| Compound | Symmetry | Case | experiment | Theory | Result |
|---|---|---|---|---|---|
| WOBr₂I₂ | C2/m | - | - | vdW-DF-cx | density of states within about 0.2 eV of the Fermi level 0.124 states/eV per atom; shear modulus (Hill average) 18.83 GPa; Young's modulus (Hill average) 46.12 GPa; Poisson's ratio (Hill average) 0.225 |
| A15 iron | - | ε_biax = +2.4% in the (001) plane, all other strains zero | unstrained Fe (γ, Fm-3m): ordered moment 0.7 μB (for Fe, neutron diffraction) | PBEsol | density of states within about 0.2 eV of the Fermi level 1.260 states/eV per atom; spin polarisation near the Fermi level 27.65 %; largest spin moment on one atom 2.226 μB; energy relative to the unstrained cell 19.65 meV/atom; mean in-plane stress, positive in tension 11.01 GPa |
| PtHfSe₃Te | P3m1 | biaxially strained by +1.5% in the (0001) plane | - | rVV10 | density of states within about 0.2 eV of the Fermi level 0.185 states/eV per atom; energy relative to the unstrained cell 4.468 meV/atom; mean in-plane stress, positive in tension 1.850 GPa |
| PtAu2 | C2/m | +1.2% uniaxial strain along [100] | - | AM05 | density of states within about 0.2 eV of the Fermi level 0.511 states/eV per atom |